According to transition-state theory on optB88-vdW//r2SCAN+rVV10 (no better than guessing on published processes), the initial uptake of TaCl5 after the inhibitor aniline (100 Pa; a layer with a one-molecule gap in each cell wherever it stays) on clean W(110) vs. a-Si3N4 bearing 4.3 NH2/nm² and 4.3 NH/nm² (P_prec = 10 Pa) (remark: r2SCAN+rVV10 missed its lab check on sticking probabilities; first steps on ideal surfaces, not a film's selectivity; one patch of a glass that a learned potential made; the slab has a lower form; this approach missed its lab check on selectivity; uptake on W(110) may be too high) has a log10 of the uptake rate on W(110) over that on Si3N4 (250 °C) of 0.0, a log10 of the uptake rate on W(110) over that on Si3N4 (400 °C) of 0.0 and a log10 of the uptake rate on W(110) over that on Si3N4 (550 °C) of 0.1.